Simulation summary

r2SCAN on r2SCAN+rVV10 geometries predicts that a C atom (bonded to 2 H, C and S) of intact adsorbed EtSH on amorphous HfO2 surface with F at an areal density of 6.7 atoms/nm² (coverage 0.84 per nm²) (remark: one small patch, and a learned potential made the glass; the surface is metastable, as it has a lower form) has a Bader charge of C (ground state) of -0.07 e, a Bader charge of C (with the core hole, counting its charge) of -1.07 e and an adsorbate's gain of Bader electrons with the core hole (which overstates the charge transfer) of 0.10.